Relaxed structures from a DFT study of As on Ga's site at the As core of the perfect 60° dislocation in GaAs (F-43m)

They can include metastable forms and reference structures, such as a clean host or a free molecule. Learned potentials proposed many of the starting structures, and made any amorphous part.

The defect in the dipole's cell (As289Ga287), relaxed in r2SCAN:
576
Lattice="18.9511 -19.7375 -0.8986 22.6495 19.7375 0.508 0 0 16.0337" pbc="T T T"
As 24.816 -0.434 -0.236
As 23.015 -3.713 0.017
Ga 18.325 -2.871 0.03
Ga 25.319 -2.869 0.014
Ga 23.189 -6.176 0.148
As 20.651 -16.87 0.214
Ga 23.03 -16.031 0.207
As 23.197 -13.564 0.239
Ga 25.559 -12.765 0.248
As 25.614 -10.274 0.232
Ga 20.939 -9.463 0.233
As 20.885 -7.003 0.177
As 27.963 -6.913 0.205
As 16.071 -3.757 0.167
As 30.34 -3.43 0.187
Ga 16.128 -16.045 0.273
As 16.282 -13.591 0.335
Ga 18.59 -12.761 0.273
As 18.639 -10.308 0.28
Ga 27.958 -9.432 0.266
Ga 16.271 -6.215 0.306
Ga 30.305 -5.986 0.269
As 11.138 -0.53 0.295
Ga 14.078 -9.492 0.404
As 14.02 -7.066 0.407
Ga 11.738 -2.885 0.42
As 11.793 -10.287 0.523
Ga 32.881 -2.737 0.493
Ga 9.517 -6.336 0.642
As 7.202 -7.032 0.738
As 40.433 -0.442 0.668
As 33.504 -0.316 0.738
Ga 35.916 0.442 0.695
As 9.579 -3.948 0.784
As 36.464 2.864 0.841
Ga 5.189 -2.86 0.883
Ga 32.139 3.971 1.012
Ga 34.449 7.043 0.97
As 5.719 -0.442 1.077
Ga 8.147 0.335 1.063
Ga 1.206 0.433 1.051
As 8.82 2.753 1.126
As 29.903 3.111 1.147
As 32.136 6.36 1.066
Ga 11.339 3.49 1.235
As 11.309 6.033 1.232
Ga 27.569 7.08 1.244
Ga 29.836 10.295 1.174
As 14.292 -0.427 1.253
Ga 13.652 6.937 1.313
As 13.662 9.457 1.268
As 27.542 9.502 1.263
Ga 16.009 10.276 1.344
Ga 25.347 13.584 1.347
As 16.232 2.852 1.432
Ga 25.44 3.742 1.41
As 18.405 6.154 1.396
As 25.319 6.188 1.353
Ga 20.711 6.979 1.398
As 20.677 9.442 1.375
Ga 22.982 10.277 1.353
As 23.041 12.734 1.384
As 16.072 12.764 1.353
Ga 18.434 13.556 1.397
As 25.521 16.035 1.426
As 23.204 2.856 1.496
Ga 18.54 3.684 1.476
As 18.631 16.02 1.46
Ga 21.007 16.859 1.469
Ga 16.56 0.39 1.592
As 21.349 -0.452 1.731
Ga 23.605 0.417 1.723
As 28.27 -0.356 1.769
As 19.516 -3.734 2.042
Ga 21.79 -2.889 1.989
As 26.604 -3.654 2.062
Ga 28.949 -2.768 2.119
Ga 30.267 0.902 2.068
Ga 19.543 -16.035 2.227
Ga 22.046 -12.742 2.245
As 22.102 -10.276 2.239
Ga 24.431 -9.455 2.228
As 24.396 -6.979 2.168
Ga 19.715 -6.188 2.177
Ga 26.721 -6.134 2.186
As 17.205 -16.891 2.265
As 19.718 -13.578 2.271
As 29.121 -10.306 2.289
Ga 17.503 -9.505 2.293
As 17.451 -7.068 2.275
As 31.481 -6.88 2.305
As 15.143 -2.787 2.294
Ga 15.187 -12.744 2.355
As 15.208 -10.311 2.391
Ga 12.954 -6.235 2.442
As 12.901 -3.779 2.391
Ga 33.861 -6.12 2.452
As 34.02 -3.635 2.505
Ga 10.67 -9.492 2.552
As 10.674 -7.082 2.616
Ga 36.459 -2.865 2.571
As 36.973 -0.434 2.689
Ga 39.357 0.414 2.681
Ga 6.092 -6.208 2.761
Ga 8.483 -3.09 2.797
Ga 32.57 0.73 2.785
As 6.182 -3.778 2.861
Ga 35.465 3.783 2.866
As 33.172 3.084 2.983
As 35.543 6.204 2.951
As 9.055 -0.723 3.091
As 2.277 -0.421 3.05
Ga 4.655 0.432 3.076
As 5.207 2.861 3.107
Ga 7.653 3.623 3.129
Ga 31.008 7.129 3.093
Ga 13.101 0.262 3.229
Ga 28.762 3.91 3.167
As 7.763 6.116 3.157
As 28.728 6.319 3.23
Ga 10.139 6.906 3.223
As 30.992 9.536 3.154
As 12.648 2.733 3.263
As 14.876 6.129 3.34
As 24.12 9.448 3.349
Ga 12.492 10.327 3.253
Ga 26.403 10.301 3.282
As 26.443 12.737 3.333
As 26.597 2.917 3.419
Ga 14.975 3.642 3.398
As 21.877 6.144 3.406
Ga 17.206 6.966 3.387
Ga 24.157 6.997 3.36
As 17.185 9.444 3.357
Ga 19.515 10.261 3.378
As 19.581 12.727 3.399
Ga 21.912 13.56 3.397
Ga 24.446 16.883 3.444
As 19.741 2.828 3.502
Ga 22.017 3.682 3.484
As 22.109 16.018 3.463
As 17.822 -0.504 3.653
Ga 20.094 0.367 3.676
Ga 27.036 0.5 3.718
As 24.815 -0.434 3.769
As 23.015 -3.713 4.024
Ga 18.311 -2.937 4.031
Ga 25.318 -2.869 4.02
As 20.65 -16.869 4.224
Ga 23.028 -16.03 4.216
As 23.194 -13.563 4.249
As 25.612 -10.274 4.242
Ga 20.937 -9.466 4.244
As 20.886 -7.005 4.19
As 27.962 -6.914 4.214
Ga 23.189 -6.175 4.158
As 30.339 -3.431 4.195
Ga 16.127 -16.046 4.283
As 16.281 -13.593 4.346
Ga 18.59 -12.764 4.287
Ga 25.557 -12.765 4.258
As 18.638 -10.313 4.3
Ga 27.957 -9.432 4.276
Ga 30.304 -5.987 4.278
As 16.17 -4.024 4.252
Ga 14.069 -9.516 4.414
As 14.031 -7.099 4.436
Ga 16.341 -6.407 4.351
Ga 11.711 -2.979 4.438
As 11.169 -0.611 4.353
As 11.785 -10.304 4.534
Ga 32.88 -2.738 4.503
Ga 9.504 -6.358 4.64
As 7.188 -7.042 4.739
As 9.53 -3.974 4.744
As 40.431 -0.442 4.676
As 33.502 -0.317 4.746
Ga 35.915 0.441 4.705
Ga 5.186 -2.859 4.888
As 36.462 2.863 4.851
Ga 32.135 3.965 5.018
Ga 34.444 7.03 4.976
As 5.717 -0.441 5.082
Ga 8.14 0.335 5.069
Ga 1.203 0.434 5.06
As 8.821 2.748 5.137
As 32.131 6.353 5.074
As 29.9 3.106 5.153
Ga 11.354 3.458 5.243
As 11.314 6.011 5.242
Ga 29.83 10.287 5.178
Ga 13.651 6.928 5.322
Ga 27.566 7.075 5.25
As 13.661 9.45 5.276
As 27.536 9.496 5.269
As 14.438 -0.611 5.429
As 16.237 2.812 5.442
Ga 25.438 3.739 5.416
As 18.401 6.14 5.404
As 25.316 6.185 5.36
Ga 20.708 6.972 5.405
As 20.674 9.436 5.381
Ga 16.007 10.272 5.352
Ga 22.98 10.275 5.359
As 23.039 12.732 5.391
As 16.071 12.761 5.361
Ga 18.433 13.554 5.405
Ga 25.345 13.584 5.352
As 25.519 16.035 5.432
As 23.202 2.854 5.503
Ga 18.539 3.669 5.481
As 18.629 16.018 5.468
Ga 21.006 16.858 5.478
Ga 16.648 0.351 5.629
As 21.336 -0.456 5.73
Ga 23.595 0.413 5.723
As 28.268 -0.358 5.775
Ga 21.793 -2.89 6
As 19.524 -3.739 6.053
As 26.602 -3.653 6.07
Ga 14.961 -2.973 6.108
Ga 28.948 -2.768 6.127
Ga 30.265 0.899 6.075
Ga 19.541 -16.036 6.238
Ga 24.428 -9.454 6.237
As 24.395 -6.978 6.178
Ga 19.723 -6.192 6.196
Ga 26.719 -6.131 6.194
As 17.203 -16.892 6.275
As 19.717 -13.58 6.286
Ga 22.044 -12.742 6.256
As 22.1 -10.276 6.25
As 29.121 -10.31 6.295
Ga 17.516 -9.541 6.342
As 17.482 -7.116 6.349
As 31.481 -6.882 6.313
Ga 15.185 -12.747 6.368
As 15.21 -10.316 6.405
Ga 12.884 -6.275 6.446
As 12.765 -3.861 6.431
Ga 33.861 -6.121 6.46
As 34.02 -3.636 6.514
Ga 10.646 -9.527 6.56
As 10.626 -7.128 6.62
Ga 36.46 -2.866 6.58
As 36.972 -0.435 6.698
Ga 39.356 0.413 6.69
Ga 6.091 -6.209 6.767
Ga 8.493 -3.098 6.793
Ga 32.569 0.73 6.795
As 6.187 -3.779 6.86
Ga 35.463 3.782 6.876
As 33.17 3.084 6.991
As 35.542 6.203 6.96
As 9.061 -0.729 7.089
As 2.277 -0.422 7.057
Ga 4.654 0.433 7.084
As 5.207 2.861 7.115
Ga 7.654 3.622 7.138
Ga 30.998 7.113 7.102
Ga 28.758 3.901 7.175
As 7.763 6.115 7.165
As 28.72 6.308 7.237
Ga 10.142 6.897 7.226
As 30.971 9.514 7.162
Ga 13.15 0.192 7.325
As 12.668 2.683 7.268
As 14.877 6.116 7.346
Ga 12.491 10.324 7.259
Ga 26.404 10.303 7.289
As 26.442 12.738 7.339
As 26.593 2.912 7.426
Ga 14.981 3.625 7.403
As 21.883 6.155 7.415
Ga 17.205 6.96 7.394
Ga 24.162 7.003 7.367
As 17.184 9.44 7.363
As 24.121 9.452 7.356
Ga 19.514 10.259 7.385
As 19.581 12.725 7.406
Ga 21.911 13.559 7.404
As 19.758 2.85 7.513
Ga 22.031 3.698 7.492
As 22.108 16.017 7.471
Ga 24.444 16.883 7.451
As 17.887 -0.458 7.696
Ga 20.146 0.402 7.698
Ga 27.032 0.496 7.724
As 24.81 -0.435 7.774
As 23.016 -3.713 8.036
Ga 18.344 -2.886 8.028
Ga 25.319 -2.869 8.031
As 16.116 -3.772 8.149
As 20.649 -16.87 8.234
Ga 23.026 -16.031 8.224
As 25.612 -10.272 8.249
As 20.891 -7.004 8.209
As 27.961 -6.91 8.22
Ga 23.193 -6.175 8.172
As 30.338 -3.429 8.203
Ga 16.126 -16.046 8.294
As 23.194 -13.563 8.258
Ga 18.593 -12.776 8.311
Ga 25.556 -12.764 8.264
As 18.648 -10.33 8.338
Ga 20.94 -9.466 8.258
Ga 27.955 -9.427 8.278
Ga 16.283 -6.212 8.29
Ga 30.304 -5.985 8.285
As 16.281 -13.594 8.359
Ga 14.079 -9.49 8.421
As 14.024 -7.067 8.432
Ga 11.655 -3.012 8.448
As 11.159 -0.633 8.375
As 11.793 -10.294 8.54
Ga 32.88 -2.737 8.511
Ga 9.487 -6.37 8.649
As 7.175 -7.052 8.749
As 40.432 -0.443 8.685
Ga 35.915 0.441 8.714
As 9.484 -3.987 8.768
As 33.502 -0.316 8.756
Ga 5.19 -2.861 8.891
As 36.461 2.863 8.861
Ga 32.137 3.968 9.027
Ga 34.448 7.038 8.986
As 5.717 -0.444 9.086
Ga 8.14 0.329 9.067
Ga 1.203 0.432 9.069
As 8.824 2.743 9.141
As 32.134 6.357 9.082
As 29.901 3.109 9.162
Ga 11.363 3.442 9.24
As 11.317 6.002 9.243
Ga 29.822 10.279 9.188
Ga 13.652 6.924 9.325
Ga 27.565 7.072 9.259
As 13.662 9.448 9.282
As 27.53 9.492 9.278
Ga 25.441 3.741 9.425
As 18.406 6.149 9.413
As 25.316 6.186 9.369
Ga 20.712 6.979 9.414
As 20.676 9.441 9.39
Ga 16.008 10.271 9.359
Ga 22.982 10.277 9.368
As 23.04 12.734 9.399
As 16.072 12.76 9.368
Ga 18.434 13.554 9.414
Ga 25.346 13.584 9.36
As 25.521 16.035 9.437
As 14.441 -0.557 9.497
As 16.246 2.831 9.455
As 23.206 2.859 9.512
Ga 18.549 3.682 9.492
As 18.632 16.018 9.478
Ga 21.01 16.857 9.488
Ga 16.665 0.38 9.65
Ga 23.612 0.419 9.737
As 21.356 -0.444 9.75
As 28.267 -0.357 9.783
Ga 21.796 -2.882 10.009
As 19.523 -3.72 10.059
As 26.602 -3.653 10.081
Ga 14.944 -2.921 10.127
Ga 28.947 -2.767 10.136
Ga 30.265 0.9 10.082
Ga 24.432 -9.454 10.247
As 24.398 -6.978 10.19
Ga 19.707 -6.174 10.198
Ga 26.721 -6.132 10.204
As 17.204 -16.892 10.284
Ga 19.544 -16.041 10.253
As 19.722 -13.585 10.305
Ga 22.047 -12.742 10.267
As 22.104 -10.276 10.263
As 29.12 -10.3 10.294
Ga 17.491 -9.466 10.325
As 17.43 -7.016 10.299
As 31.482 -6.879 10.319
Ga 15.187 -12.735 10.376
As 15.207 -10.299 10.412
Ga 12.881 -6.263 10.45
As 12.761 -3.849 10.431
Ga 33.862 -6.119 10.467
As 34.021 -3.635 10.521
Ga 10.648 -9.522 10.566
As 10.626 -7.124 10.627
Ga 36.46 -2.865 10.588
As 36.973 -0.435 10.706
Ga 39.358 0.413 10.7
Ga 6.086 -6.212 10.778
Ga 8.466 -3.097 10.813
Ga 32.569 0.731 10.803
As 6.167 -3.782 10.876
Ga 35.464 3.787 10.885
As 33.171 3.086 11.001
As 35.543 6.209 10.97
As 9.045 -0.729 11.093
As 2.279 -0.424 11.065
Ga 4.655 0.43 11.09
As 5.207 2.858 11.12
Ga 7.651 3.623 11.139
Ga 31 7.115 11.11
Ga 28.76 3.903 11.184
As 7.763 6.116 11.168
As 28.721 6.31 11.246
Ga 10.137 6.913 11.217
As 30.973 9.516 11.17
As 12.659 2.716 11.287
Ga 12.493 10.329 11.263
Ga 26.402 10.302 11.299
As 26.438 12.737 11.35
Ga 13.131 0.238 11.366
As 26.595 2.913 11.436
Ga 14.983 3.64 11.414
As 14.879 6.128 11.354
As 21.885 6.159 11.424
Ga 17.209 6.967 11.404
Ga 24.164 7.005 11.377
As 17.186 9.445 11.372
As 24.12 9.453 11.366
Ga 19.517 10.262 11.395
As 19.584 12.728 11.415
Ga 21.915 13.56 11.414
As 19.762 2.859 11.524
Ga 22.036 3.703 11.501
As 22.116 16.017 11.481
Ga 24.456 16.88 11.463
As 17.893 -0.443 11.709
Ga 20.153 0.412 11.711
Ga 27.038 0.497 11.736
As 24.816 -0.433 11.788
As 23.01 -3.708 12.048
Ga 18.337 -2.872 12.036
Ga 25.317 -2.868 12.042
As 20.655 -16.877 12.243
Ga 23.032 -16.033 12.232
As 20.88 -6.994 12.21
As 27.965 -6.913 12.23
Ga 23.186 -6.171 12.177
As 16.101 -3.734 12.181
As 30.34 -3.43 12.212
Ga 16.127 -16.042 12.301
As 23.199 -13.566 12.265
Ga 25.561 -12.766 12.271
Ga 18.585 -12.746 12.308
As 18.63 -10.287 12.323
As 25.616 -10.274 12.257
Ga 20.935 -9.456 12.263
Ga 27.959 -9.432 12.287
Ga 16.275 -6.179 12.301
Ga 30.306 -5.986 12.294
As 16.281 -13.587 12.364
Ga 14.077 -9.476 12.43
As 14.022 -7.051 12.44
Ga 11.649 -2.997 12.441
As 11.136 -0.623 12.383
As 11.793 -10.286 12.549
Ga 32.881 -2.737 12.519
Ga 9.49 -6.365 12.657
As 40.435 -0.444 12.693
Ga 35.916 0.443 12.722
As 7.177 -7.049 12.759
As 9.484 -3.982 12.778
As 33.502 -0.315 12.764
Ga 5.201 -2.862 12.917
As 36.463 2.866 12.869
Ga 32.138 3.972 13.037
Ga 34.45 7.044 12.995
As 5.714 -0.441 13.096
Ga 8.134 0.333 13.075
Ga 1.208 0.428 13.078
As 8.816 2.752 13.145
As 32.136 6.36 13.092
As 29.902 3.112 13.172
Ga 11.328 3.516 13.224
As 11.306 6.049 13.237
Ga 29.824 10.281 13.196
Ga 13.653 6.942 13.329
Ga 27.566 7.074 13.268
As 13.663 9.46 13.289
As 27.532 9.494 13.287
Ga 25.442 3.741 13.435
As 18.408 6.157 13.423
As 25.317 6.186 13.378
Ga 20.715 6.982 13.424
As 20.678 9.444 13.4
Ga 16.01 10.278 13.367
Ga 22.984 10.279 13.378
As 23.043 12.735 13.41
As 16.073 12.765 13.376
Ga 18.436 13.556 13.422
Ga 25.349 13.585 13.373
As 14.414 -0.499 13.503
As 16.246 2.845 13.466
As 23.207 2.859 13.522
Ga 18.55 3.69 13.503
As 18.633 16.019 13.485
As 25.529 16.035 13.456
Ga 21.01 16.857 13.494
Ga 16.656 0.391 13.655
Ga 23.611 0.419 13.749
As 21.353 -0.441 13.763
As 28.271 -0.356 13.794
Ga 21.785 -2.88 14.023
As 19.504 -3.716 14.074
As 26.604 -3.654 14.088
Ga 14.898 -2.86 14.146
Ga 28.95 -2.767 14.144
Ga 30.267 0.904 14.092
As 24.396 -6.978 14.192
Ga 19.707 -6.171 14.208
Ga 26.721 -6.133 14.211
As 17.206 -16.891 14.29
Ga 19.544 -16.036 14.252
As 19.72 -13.578 14.296
Ga 22.048 -12.742 14.27
As 22.104 -10.276 14.263
As 29.122 -10.303 14.311
Ga 17.49 -9.454 14.333
Ga 24.432 -9.455 14.252
As 17.425 -6.998 14.309
As 31.483 -6.879 14.329
Ga 15.188 -12.733 14.382
As 15.208 -10.297 14.416
As 12.746 -3.83 14.434
Ga 12.882 -6.248 14.458
Ga 33.862 -6.119 14.477
As 34.022 -3.635 14.53
Ga 10.65 -9.514 14.576
As 10.629 -7.113 14.638
Ga 36.461 -2.865 14.595
As 36.974 -0.434 14.713
Ga 39.359 0.414 14.706
Ga 6.096 -6.21 14.791
Ga 8.508 -3.105 14.849
Ga 32.57 0.732 14.812
As 6.199 -3.781 14.899
Ga 35.465 3.789 14.893
As 33.172 3.087 15.009
As 35.545 6.212 14.978
As 9.027 -0.725 15.1
As 2.281 -0.425 15.077
Ga 4.659 0.43 15.104
As 5.209 2.859 15.132
Ga 31.001 7.119 15.119
Ga 7.653 3.625 15.151
Ga 28.76 3.905 15.194
As 7.764 6.117 15.18
Ga 10.138 6.909 15.239
As 30.976 9.521 15.179
Ga 13.085 0.439 15.303
As 12.625 2.844 15.256
As 28.723 6.313 15.256
Ga 12.493 10.328 15.276
Ga 26.406 10.304 15.309
As 26.595 2.915 15.446
Ga 14.984 3.673 15.418
As 14.881 6.153 15.36
As 21.884 6.157 15.433
Ga 17.212 6.979 15.412
Ga 24.164 7.004 15.386
As 17.188 9.454 15.381
As 24.124 9.454 15.375
Ga 19.519 10.266 15.404
As 19.584 12.73 15.424
As 26.446 12.739 15.361
Ga 21.914 13.561 15.423
As 19.757 2.856 15.533
Ga 22.032 3.7 15.51
As 22.111 16.018 15.489
Ga 24.448 16.881 15.471
As 17.872 -0.444 15.722
Ga 20.138 0.407 15.722
Ga 27.037 0.498 15.745
